| Formula | Case | Functional | Remark | Result |
|---|---|---|---|---|
| bare NiAl(110) | reaction HfCl4 → HfCl3* + Cl* at a full inhibitor layer of butanethiol (bound by BuSH → C4H9S* + ½ H2; 6.5 per nm²), less one molecule per cell,, 0.92 nm² cell, gas at 10 Pa | transition-state theory on rev-vdW-DF2//r2SCAN+rVV10 | not checked against measurements; the reference layer relaxed to a lower form; with estimated vibrations | Arrhenius activation energy at 250 °C, relative to the adsorbed state 1.61 eV; log10 k$_{fwd}$ (k$_{fwd}$ in s⁻¹, adsorbed reactant) at 250 °C -3.0; log10 of the rate constant of the reverse reaction in s⁻¹ at 250 °C 0.5; log10 of the site-normalized forward reaction rate in s⁻¹ at 250 °C, treating the reaction as irreversible -13.1 |
| bare (111) face of copper | reaction [C5H4N]* + HfCp2Me2 → Me* + [C5H4N]Hf(C5H5)2Me* (HfCp2Me2 = bis(cyclopentadienyl)dimethylhafnium) at a full inhibitor layer of pyridine (bound by pyridine → C5H4N* + ½ H2; 4.7 per nm²), less one molecule per cell,, cell footprint 1.48 nm² | optB88-vdW//r2SCAN+rVV10 | not checked against measurements | reaction energy from the separated reactants to the adsorbed products 0.89 eV |
| bare Ru(0001) | reaction CCTBA → Co2(CO)5(C6H10)* + CO* (CCTBA = dicobalt hexacarbonyl tert-butylacetylene) at a full inhibitor layer of aniline (bound by aniline → C6H6N* + ½ H2; 1.9 per nm²), 1.57 nm² cell | rev-vdW-DF2//r2SCAN+rVV10 | not checked against measurements; from a constrained structure, not a true saddle; the top may be a constrained point on the way into the layer | E$_{TS}$ − E(separated reactants) -0.72 eV; change in transition-state energy on inhibition, inhibited minus uninhibited, most favourable site on each surface 5.20 eV |
| (0001) surface of wurtzite CoO bearing 5.7 bridging OH groups per square nanometre, representing cobalt native oxide | reaction O-H* + Ru(tmm)(CO)3 → O-Ru(CO)3(tmm·H)* (Ru(tmm)(CO)3 = tricarbonyl(trimethylenemethane)ruthenium) at a full inhibitor layer of butanethiol (bound by BuSH + OH* → C4H9S* + H2O; 5.7 per nm²), less one molecule per cell,, cell footprint 1.40 nm² | optB88-vdW//r2SCAN+rVV10 | not checked against measurements; a higher saddle may lie on the way; from a constrained structure, not a true saddle; this method nearly closes the oxide's gap | E$_{TS}$ − E(separated reactants) 2.54 eV; ΔE‡ (from the adsorbed state) 3.20 eV; change in transition-state energy on inhibition, inhibited minus uninhibited, most favourable site on each surface 2.38 eV |
| amorphous HfO2 with 6.7 OH per nm² | inhibitor layer of (3-aminopropyl)triethoxysilane (bound by APTES + H* → SiC7H18NO2* + C2H6O), 1.19 nm² cell | rev-vdW-DF2//r2SCAN+rVV10 | r2SCAN+rVV10 missed its lab check on layers' densities and losses; one patch of a glass that a learned potential made | saturation coverage, until sites run out or further molecules gain over 1.1 eV less than the first 1.7 molecules per nm² |
| (101) surface of α-cristobalite SiO$_{2}$ at a coverage of 4.9 OCH$_{3}$ nm⁻² | reaction OMe* + MoOCl4 → Cl* + MoOCl3(OMe), 10 Pa gas pressure, 1.63 nm² cell | transition-state theory on optB88-vdW//r2SCAN+rVV10 | r2SCAN+rVV10 missed its lab check on sticking probabilities | Arrhenius activation energy at 250 °C, relative to the adsorbed state 1.32 eV; log10 k$_{fwd}$ (k$_{fwd}$ in s⁻¹, adsorbed reactant) at 250 °C -0.9; log10 of the rate constant of the reverse reaction in s⁻¹ at 250 °C 2.1; lg of the reactive collision probability at the surface at 250 °C -11.8 |
| W(110) + (2×1)-O(3-fold hollow) at θ = 1/2 | MoCl5 adsorbed on a full inhibitor layer of aniline (bound by aniline → C6H6N* + ½ H2; 3.5 per nm²), cell footprint 1.70 nm² | r2SCAN+rVV10 | not checked against measurements; the adsorbed precursor is ionized, so this holds only at about one per cell | energy of molecular adsorption, with negative values meaning bound -1.00 eV |
| amorphous MoO3 with 4.1 OH per nm² (a model of molybdenum's native oxide), carrying the product of Mo(cht)(CO)3 → Mo(cht)(CO)2* + CO | H2 adsorbed, cell footprint 1.46 nm² | transition-state theory on rev-vdW-DF2//r2SCAN+rVV10 | not checked against measurements; one patch of a glass that a learned potential made; the precursor's own reaction is doubtful; the reference surface relaxed to a lower form | Arrhenius activation energy for molecular desorption (250 °C) 0.19 eV; log10 of the first-order rate constant for molecular desorption in s⁻¹ at 150 °C 10.5; log10 of the first-order rate constant for molecular desorption in s⁻¹ at 250 °C 11.0; log10 of the first-order rate constant for molecular desorption in s⁻¹ at 350 °C 11.3; log10 of the first-order rate constant for molecular desorption in s⁻¹ at 450 °C 11.4 |
| H-terminated Co(0001) with one H atom in every fcc hollow | reaction Mo(CO)6 → Mo(CO)5* + CO*, 10 Pa gas pressure, 0.84 nm² cell | transition-state theory on r2SCAN+rVV10 | this method missed its lab check on sticking probabilities; another reaction may be faster; the product can fall back, so it assumes a further step that takes 1 s | lg(r$_{net}$ / s⁻¹) per site, competing pathways excluded, T = 150 °C -11.6; lg(r$_{net}$ / s⁻¹) per site, competing pathways excluded, T = 250 °C -12.0; lg(r$_{net}$ / s⁻¹) per site, competing pathways excluded, T = 350 °C -12.3; lg(r$_{net}$ / s⁻¹) per site, competing pathways excluded, T = 450 °C -12.5 |
| amorphous Al$_{2}$O$_{3}$ with 7.2 OH/nm² | reaction Mo(CO)6 → Mo(CO)5* + CO at a full inhibitor layer of octylphosphonic acid (bound by OctPO3H2 → OctPO3H2*; 4.5 per nm²), less one molecule per cell,, cell footprint 1.11 nm² | ωB97M-V//r2SCAN+rVV10 | not checked against measurements; one patch of a glass that a learned potential made; the reference layer relaxed to a lower form; the slab has a lower form | reaction energy from the separated reactants to the adsorbed products 0.86 eV |
| bare CoSi2(111), ending in a Si-Co-Si trilayer | reaction MoF6 → MoF5* + F*, 1.10 nm² cell, gas at 10 Pa | transition-state theory on optB88-vdW//r2SCAN+rVV10 | r2SCAN+rVV10 missed its lab check on sticking probabilities; a higher saddle may lie on the way; a lower path may exist; a structure isn't fully relaxed; other bonds change too; the saddle covers only part of the step; the saddle may be that of another motion | log10 of the rate constant of the reverse reaction in s⁻¹ at 250 °C 5.1 |
| TiN(111) surface with 1 ML of NH at the lattice positions of the next N layer | reaction N-H* + MoOCl4 → N-MoOCl3* + HCl, 10 Pa gas pressure, 0.93 nm² cell | transition-state theory on rev-vdW-DF2//r2SCAN+rVV10 | this method missed its lab check on sticking probabilities; crowded by its periodic images; its electronic state is in doubt; the adsorbed molecule is an ion; the path was followed in a higher electronic state; the saddle may be that of another motion | Arrhenius activation energy at 250 °C, relative to the adsorbed state 2.11 eV; log10 k$_{fwd}$ (k$_{fwd}$ in s⁻¹, adsorbed reactant) at 250 °C -6.3 |
| amorphous Si$_{3}$N$_{4}$ with 4.3 NH$_{2}$ and 4.3 NH per 100 Å² of surface | reaction N-H* + Ru(tmm)(CO)3 → N-Ru(CO)3(tmm·H)* (Ru(tmm)(CO)3 = tricarbonyl(trimethylenemethane)ruthenium) at a full inhibitor layer of pinacolborane (bound by HBpin + H* → BC6H12O2* + H2; 1.7 per nm²), 10 Pa gas pressure, 1.16 nm² cell | transition-state theory on r2SCAN+rVV10 | not checked against measurements; its edge-sharing tetrahedra may be unusually reactive; one patch of a glass that a learned potential made; the product can fall back, so it assumes a further step that takes 1 s; the slab has a lower form; with estimated vibrations | lg(r$_{net}$ / s⁻¹) per site, competing pathways excluded, T = 150 °C -16.8; lg(r$_{net}$ / s⁻¹) per site, competing pathways excluded, T = 250 °C -16.2; lg(r$_{net}$ / s⁻¹) per site, competing pathways excluded, T = 350 °C -15.8 |
| bare Cu(111) versus methylated amorphous SiO$_{2}$ (a model of SiOCH), with 2.8 Si-CH$_{3}$ and 1.4 OH per nm² | initial uptake of bis(2,4-dimethylpentadienyl)ruthenium with no inhibitor, precursor pressure of 10 Pa | transition-state theory on optB88-vdW//r2SCAN+rVV10 (no better than guessing on published processes) | r2SCAN+rVV10 missed its lab check on sticking probabilities; first steps on ideal surfaces, not a film's selectivity; one patch of a glass that a learned potential made; the slab may have a lower form; this approach missed its lab check on selectivity; uptake on Cu(111) may be too high; uptake on SiOCH may be too low | log10 of the uptake rate ratio of Cu(111) to SiOCH at 150 °C -0.2; log10 of the uptake rate ratio of Cu(111) to SiOCH at 250 °C -0.3; log10 of the uptake rate ratio of Cu(111) to SiOCH at 350 °C -0.2 |
| bare (111) face of rhodium | MoCl5 adsorbed on a full inhibitor layer of aniline (bound by aniline → C6H6N* + ½ H2; 3.0 per nm²), less one molecule per cell,, cell footprint 0.99 nm² | r2SCAN+rVV10 | not checked against measurements; r2SCAN+rVV10's magnetism here may be an artefact | energy of molecular adsorption, with negative values meaning bound -3.18 eV |
| H/Si$_{0.5}$Ge$_{0.5}$(100)-(2×1) (two H per dimer, one on each atom) | reaction Ge-H* + Si3H8 → Ge-SiH3* + SiH3(SiH3), cell footprint 1.22 nm² | ωB97M-V//r2SCAN+rVV10 | r2SCAN+rVV10 missed its lab check on barriers; one random arrangement of the alloy | ΔE‡ (from the adsorbed state) 2.53 eV; E$_{TS}$ − E(separated reactants) 1.90 eV |